Relaxed structures from a DFT study of Au on Si's site next to Sb on Si's site in Si (Fd-3m)

They can include metastable forms and reference structures, such as a clean host or a free molecule. Learned potentials proposed many of the starting structures, and made any amorphous part.

A periodic cell (AuSbSi254, charge -1, net moment 1 μB), relaxed in r2SCAN:
256
Lattice="-10.8885 10.8885 10.8885 10.8885 -10.8885 10.8885 10.8885 10.8885 -10.8885" pbc="T T T"
Si 14.969 6.805 -6.796
Si 12.198 9.383 -6.788
Si 6.804 9.525 -6.803
Si 9.518 12.233 -6.785
Si 10.904 10.842 -5.467
Si 10.883 5.439 -5.439
Si 13.58 8.12 -5.417
Si 8.163 8.16 -5.442
Si 5.445 10.89 -5.444
Si 8.159 13.606 -5.436
Si 4.082 4.083 -4.081
Si 14.969 4.081 -4.081
Si 6.801 6.804 -4.082
Si 9.521 9.53 -4.083
Si 6.799 12.249 -4.074
Si 4.081 14.971 -4.081
Si 12.254 6.765 -4.049
Si 10.888 2.718 -2.719
Si 8.167 5.444 -2.722
Si 13.607 5.416 -2.696
Si 5.444 8.17 -2.722
Si 10.887 8.161 -2.728
Si 2.722 10.89 -2.722
Si 8.161 10.884 -2.718
Si 5.441 13.611 -2.717
Si 2.725 16.331 -2.718
Si 9.529 1.36 -1.36
Si 14.969 1.359 -1.359
Si 6.81 4.083 -1.358
Si 17.685 4.088 -1.365
Si 4.085 6.812 -1.363
Si 9.529 6.807 -1.361
Si 1.362 9.53 -1.359
Si 6.802 9.53 -1.356
Si 4.081 12.25 -1.357
Si 1.361 14.97 -1.36
Si 1.367 20.395 -1.364
Si 12.25 4.065 -1.343
Si 4.073 17.697 -1.35
Si 2.787 2.842 -0.107
Si 5.433 -0.013 0.036
Si 10.887 -0.001 0.004
Si 16.329 -0.002 0.001
Si 8.17 2.72 0.003
Si 13.609 2.711 0.012
Si 19.038 2.727 -0.001
Si 10.89 5.444 0.001
Si 5.459 5.462 -0.001
Si 2.723 8.17 0.001
Si 8.172 8.173 -0.001
Si 0.01 10.889 0.012
Si 5.442 10.889 0.004
Si 2.723 13.612 0.004
Si 0.001 16.328 0.003
Si 4.122 -1.4 1.407
Si 9.524 -1.361 1.364
Si 14.97 -1.361 1.365
Sb 1.374 1.347 1.382
Si 6.808 1.369 1.368
Si 12.247 1.356 1.368
Si 17.686 1.362 1.363
Si 4.114 4.106 1.371
Si 9.531 4.088 1.362
Si 14.97 4.086 1.361
Si 1.36 6.813 1.363
Si 6.819 6.818 1.363
Si 12.252 6.809 1.358
Si 4.083 9.529 1.365
Si 9.534 9.534 1.358
Si 1.365 12.251 1.368
Si 6.808 12.251 1.358
Si 4.082 14.974 1.364
Si 1.352 17.69 1.368
Si 16.331 -2.724 2.723
Si 8.165 -0.001 2.727
Si 13.61 0.001 2.724
Si 19.049 0 2.719
Si 10.888 2.722 2.724
Si 16.329 2.727 2.724
Si 5.506 2.774 2.74
Si 2.721 5.449 2.719
Si 13.61 5.448 2.723
Si 8.2 5.476 2.725
Si -0.005 8.169 2.724
Si 5.446 8.167 2.723
Si 10.903 8.181 2.72
Si 2.72 10.888 2.724
Si 8.168 10.889 2.72
Si -0.001 13.611 2.724
Si 5.446 13.611 2.719
Si 2.722 16.334 2.727
Si -0.052 18.993 2.74
Si -0.12 2.841 2.787
Au 2.861 -0.139 2.987
Si 9.529 -4.085 4.083
Si 6.805 -1.359 4.093
Si 12.246 -1.356 4.077
Si 4.227 1.413 4.101
Si 9.526 1.364 4.085
Si 14.971 1.362 4.084
Si -4.086 4.085 4.088
Si 1.377 4.092 4.103
Si 6.85 4.129 4.083
Si 12.25 4.083 4.082
Si -1.364 6.808 4.088
Si 4.085 6.806 4.085
Si 9.551 6.827 4.084
Si -4.087 9.529 4.086
Si 1.359 9.528 4.084
Si 6.806 9.529 4.082
Si -1.362 12.248 4.082
Si 4.078 12.252 4.077
Si 1.358 14.973 4.085
Si -1.407 17.648 4.083
Si 10.89 -5.443 5.441
Si 8.169 -2.72 5.443
Si 13.611 -2.709 5.431
Si 10.887 0.001 5.443
Si 2.768 2.706 5.421
Si 8.171 2.727 5.45
Si 13.61 2.723 5.445
Si -5.447 5.446 5.45
Si 5.45 5.447 5.446
Si 10.893 5.445 5.443
Si -2.725 8.168 5.45
Si 2.72 8.165 5.444
Si 8.17 8.169 5.444
Si -5.447 10.887 5.45
Si -0.001 10.888 5.445
Si 5.431 10.887 5.431
Si -2.723 13.605 5.443
Si 2.72 13.611 5.443
Si 8.164 13.609 5.441
Si 5.441 16.329 5.443
Si 5.49 0.03 5.472
Si 0.004 5.451 5.453
Si 9.523 -6.802 6.802
Si 6.802 -4.08 6.801
Si 12.249 -4.061 6.785
Si 4.078 -1.356 6.772
Si 9.529 -1.359 6.808
Si 14.971 -1.358 6.803
Si 1.377 1.345 6.764
Si 6.845 1.356 6.84
Si 12.249 1.361 6.805
Si -1.358 4.08 6.805
Si 4.08 4.089 6.805
Si 9.533 4.084 6.806
Si -4.087 6.808 6.814
Si 1.361 6.811 6.814
Si 6.806 6.809 6.807
Si 12.253 6.799 6.804
Si -6.806 9.527 6.815
Si -1.361 9.529 6.808
Si 4.08 9.527 6.803
Si 9.527 9.528 6.807
Si -4.077 12.246 6.804
Si 1.361 12.249 6.805
Si 6.783 12.25 6.785
Si -1.363 14.966 6.806
Si 13.611 -5.409 8.136
Si 5.433 -2.711 8.149
Si 2.726 -0.004 8.149
Si 0.016 2.706 8.14
Si 8.131 10.888 8.136
Si 8.162 -5.44 8.164
Si 10.89 -2.717 8.164
Si 8.194 0.003 8.193
Si 5.449 2.723 8.161
Si 10.892 2.722 8.169
Si -2.721 5.443 8.168
Si 2.726 5.449 8.171
Si 8.166 5.443 8.167
Si -5.447 8.169 8.182
Si -0.002 8.169 8.171
Si 5.44 8.166 8.166
Si 10.89 8.156 8.162
Si -8.17 10.891 8.174
Si -2.721 10.885 8.171
Si 2.72 10.887 8.167
Si -5.435 13.609 8.162
Si 5.438 13.608 8.164
Si 12.24 -6.752 9.482
Si 4.081 -4.08 9.52
Si 9.522 -4.075 9.524
Si 1.362 -1.36 9.515
Si 6.801 -1.36 9.52
Si -1.355 1.361 9.515
Si 4.081 1.36 9.515
Si 9.545 1.36 9.546
Si -4.085 4.085 9.531
Si 1.36 4.077 9.515
Si 6.803 4.081 9.527
Si -1.364 6.807 9.531
Si 4.08 6.808 9.532
Si 9.527 6.8 9.53
Si -4.087 9.537 9.539
Si 1.36 9.529 9.531
Si 6.798 9.525 9.526
Si -6.785 12.243 9.525
Si 9.473 12.258 9.482
Si 10.768 10.823 10.781
Si 5.437 -5.436 10.886
Si 10.883 -5.429 10.887
Si 2.72 -2.719 10.881
Si 8.158 -2.715 10.886
Si 0.003 0.001 10.88
Si 5.441 0.001 10.881
Si -2.716 2.72 10.882
Si 2.72 2.718 10.88
Si 8.166 2.72 10.889
Si -5.443 5.448 10.894
Si 0.001 5.438 10.882
Si 5.437 5.438 10.888
Si -8.154 8.177 10.925
Si -2.727 8.165 10.894
Si 2.721 8.168 10.892
Si 8.148 8.151 10.888
Si 9.472 -6.75 12.241
Si 6.78 -4.059 12.249
Si 4.074 -1.353 12.244
Si 9.524 -1.36 12.25
Si 1.363 1.359 12.244
Si 6.801 1.358 12.247
Si -1.349 4.071 12.248
Si 4.076 4.076 12.246
Si 1.359 6.802 12.247
Si 9.522 4.079 12.251
Si -4.061 6.782 12.262
Si 6.792 6.791 12.252
Si 9.504 9.496 12.259
Si 8.129 -5.407 13.614
Si 5.428 -2.706 13.612
Si 2.719 0.003 13.609
Si 8.162 0 13.611
Si 0.007 2.714 13.609
Si 5.429 2.707 13.609
Si -2.703 5.425 13.61
Si 2.721 5.442 13.608
Si 8.134 5.41 13.614
Si -5.417 8.138 13.617
Si -0.001 8.164 13.608
Si 4.081 -4.08 14.974
Si 1.368 -1.355 14.974
Si -1.36 1.36 14.972
Si 4.077 1.354 14.974
Si -4.082 4.081 14.972
Si 1.362 4.081 14.972
Si 6.783 4.059 14.972
Si 4.081 6.804 14.97
Si 2.723 -2.72 16.338
Si 0 0 16.334
Si 2.722 2.722 16.334
Si 5.441 5.44 16.333
Si 1.36 1.361 17.695
Si -0.004 2.725 19.049
